r2SCAN+rVV10 run on aluminum- and tantalum-codoped Hf₀.₅Zr₀.₅O₂, space group Pbcn (No. 60), cation-site fractions 6.25% Al and 6.25% Ta, clamped to the polar phase's (001) plane at 0% biaxial strain, in its own lowest orientation, one quasi-random Hf14Zr14Al2Ta2O64 cell (remark: not checked against measurements) finished: ΔE relative to the polar Pca2_1 film = 72.5 meV per formula unit
HSE06 on r2SCAN geometries run on Ga-Zn-O in the amorphous phase (Ga:Zn at. ratio 1:1), H atom (neighbours Ga at 1.64 Å (which has 3 O), Ga at 1.80 Å (3 O); nearest O at 2.62 and 2.70 Å) at an O vacancy holding one H (charge 0; as H on metal; the missing O was bonded to 2 Ga and 1 Zn; nearest metals Ga at 1.7 Å, Ga at 1.9 Å, Zn at 2.3 Å, Zn at 3.0 Å and Zn at 3.3 Å) (remark: a learned potential made the glass; it may ionize in a larger cell; this form is never the stable one in HSE06) finished: Ns↑ − Ns↓ in the atom's PAW sphere = 0.014 electrons
HISS run on beta-Si3N4 (P63/m), Hf on Si's site next to interstitial O, net spin 0 μB at charge 0 and 1 μB at charge -1 (remark: one charge is never the lowest (negative U); this method missed its lab check) finished: (0/-) acceptor level above the valence band = 3.25 eV, (0/-) acceptor level below the conduction band = 3.38 eV
DFT (r2SCAN) run on non-crystalline In–Ga–Zn oxide with [In]:[Ga]:[Zn] = 1:3:6, Zn atom (bonded to 4 O; 2.37 Å from the defect) at interstitial H (charge +1; as a hydroxyl; nearest metals Zn at 2.3 Å, Zn at 2.4 Å, Ga at 2.5 Å, Zn at 2.6 Å and Ga at 2.7 Å) (remark: such values missed their lab check; a learned potential made the glass) finished: ⁶⁷Zn NQCC (C_Q) = -17.0 MHz, asymmetry parameter of the nuclear quadrupole interaction = 0.76
HSE06 on r2SCAN geometries run on non-crystalline In–Ga–Zn oxide with [In]:[Ga]:[Zn] = 2:3:1, Ga atom (bonded to 4 O; 3.81 Å from the defect) at an O vacancy holding one H (charge +1; as H on metal; the missing O was bonded to 2 Ga and 1 Zn; nearest metals Ga at 1.7 Å, Zn at 2.2 Å, Ga at 2.2 Å, Zn at 2.8 Å and Ga at 3.2 Å) (remark: such values missed their lab check; a learned potential made the glass; includes a lasting rearrangement of the glass) finished: ⁷¹Ga quadrupole coupling constant (C_Q) = 21.6 MHz
DFT (PBEsol) run on (101)-oriented alpha-cristobalite SiO₂ with 4.9 Q3 Si-OH surface sites per nm², band of the O-H stretch of OH bonded to Si (the higher in wavenumber of 2 such; one mode per cell) at the reacting site after the step O-HfCl3* + Me2NNH2 → O-HfCl2(NHNMe2)* + HCl (earlier: HfCl4 binds at O-H and loses Cl as HCl), 1.6 nm² cell (remark: not checked against measurements; the product may have lower forms; rough, from few k-points) finished: absolute IR intensity A per cell (E ∥ surface, both directions summed) = 23 km/mol
PBEsol ΔSCF on r2SCAN+rVV10 geometries run on hydroxylated (1̄11) surface of monoclinic ZrO₂ with 4.5 bridging OH groups per nm², Zn atom (bonded to 2 C, and to 2 O of the surface) of intact adsorbed ZnEt2, coverage 0.75 per nm² (remark: its lab check passed, but had no case like this; its calibration, in a metal, may not carry over; a bond of the surface opens) finished: EB(Zn 2p3/2) (adsorbate-free surface E_vac = 0, calibrated to one experimental line) = 1025.57 eV
LAK on r2SCAN geometries run on In-Ga-O in the amorphous phase (In:Ga at. ratio 1:5), O atom (bonded to 3 Ga at 1.84 to 1.89 Å) (the higher in coupling of 2 such), defect-free, quenched sample 8 (remark: such values missed their lab check; a learned potential made the glass) finished: ¹⁷O NMR quadrupolar coupling parameter C_Q = 4.27 MHz
hybrid DFT (HSE06) run on rhombohedral perovskite LaAlO₃, P interstitial migration, path: the lowest for long-range travel, charge -1 (remark: rough, as the host's stress is far from linear; depends on the cell's size; a rival form or path lies close; not checked against measurements) finished: migration volume (positive if pressure raises the barrier) = 6.3 Å3, strain derivative of the migration barrier for biaxial strain in the (001) plane (tensile positive) = -74 meV/%, (∂Em/∂ε)_min over orientations, uniaxial stress along [100], tension positive = -54 meV/%, highest change in migration barrier per unit tensile strain over all orientations, uniaxial stress along [100] = 3 meV/%
ωB97M(2) with measured sublimation enthalpies and rev-vdW-DF2's formation energy of the solid run on reaction Ti(CH3)2Cp2(g) + Si2H6(g) → TiSi2(s) + 4 CH3CCH(g) + 3 H2(g) (remark: the same calculation in ωB97M-V missed its lab check) finished: ΔHr at 298 K = 4.94 eV
B3LYP-D4/C-PCM run on TS1 (Si(GeH₃)(OH)₂-GeH₃ + HF, Si–Ge cleavage, SiGe cluster model, aq.), 1 further explicit water, etchant at 1 mol/L, associative path; at this point: Si-F forms and 2 H transfers finished: length of the Si–Ge bond to the leaving group = 2.392 Å, magnitude of the unstable-mode frequency = 141 1/cm, Si-F distance (forming bond) = 1.949 Å, entering group–reaction centre–leaving group angle = 83 degrees
harmonic transition-state theory on RPBE//rev-vdW-DF2 run on reaction Ru(hfac)2(CO)2* → Ru(hfac)(CO)2* + hfac* on Ru(0001) precovered with 0.6 hfac per nm², 1.59 nm² cell, hfac: hexafluoroacetylacetonate (remark: any barrier to entering the layer is left out; DFT didn't follow the whole path; may be too fast, as any rise to the separated fragments isn't counted) finished: log10(reaction probability per collision from the gas) at 300 °C, site blocking by the layer ignored = -22.5
hybrid DFT (HSE06) run on interfacial O vacancy in Al-doped HfO₂/SiO₂ on Si(001), 0.8 Å into the amorphous SiO2 from interface 2, the first interface of SiO2 with HfO2, total charge 0, reaction: Si-Si + a free H atom → Si• + H-Si, or a bridge of H (remark: one path at one site in one model; may include a change elsewhere in the stack; not checked against measurements) finished: initial-state energy vs. neutral site plus a gas-phase H atom = 0.12 eV, TS energy relative to the neutral site and a gas-phase H atom = 0.17 eV, final-state energy referenced to the neutral site and a free hydrogen atom = -0.78 eV
PBE0-D3(BJ)/SMD//B3LYP-D4 run on the aqueous cleavage of the Si-Si bond of SiH(SiH3)2-SiH3 (a cluster model of silicon) by F⁻, no further explicit waters, etchant at 1 mol/L, associative path (remark: this method missed its lab check; with so few waters the separated reactants lie too high, so the etchant seems too reactive) finished: Gibbs free energy of the reactant complex relative to the separated reactants at 25 °C = 6.8 kJ/mol, relative Gibbs energy of TS1 (Si-F formation, 25 °C, separated reactants taken as zero) = 8.0 kJ/mol, ΔG(separated reactants → intermediate adduct) at 25 °C = -21.3 kJ/mol, ΔG(separated reactants → product complex) at 25 °C = 35.0 kJ/mol
PBEsol ΔSCF on r2SCAN+rVV10 geometries run on bare (101̄0) face of AlN, C atom (bonded to 3 C and Ru; one of 2 alike) of intact adsorbed Ru(EtCp)2, coverage 0.59 per nm² (remark: its lab check passed, but had no case like this; partly dissociated, with a bond stretched by over 18%) finished: EB(C 1s) (adsorbate-free surface E_vac = 0, calibrated to one experimental line) = 289.72 eV
r2SCAN+rVV10 run on Sc,P-codoped polar orthorhombic HfO₂ (Pca2₁) with 6.25% Sc and 6.25% P on the cation sites, stress-free, one quasi-random Hf28Sc2P2O64 cell, uniform polarization reversal through the tetragonal structure (remark: the tetragonal structure is distorted) finished: average displacement of the anions with respect to the cations = 0.430 Å, anion effective charge Z_eff averaged over its displacement = -1.93 e